NaO (Immm, No. 71), (010) surface, 9.7 Å thick film; TASK (remark: doubtful: the result may have an error that comes from the set-up or the analysis); calculated bandgap energy 3.26 eV
MgLa2MnO6 (R-3), (11-20) surface, 5.5 Å film; r2SCAN+rVV10 (remark: doubtful: the result may have an error that comes from the set-up or the analysis); maximum local spin moment 2.450 μB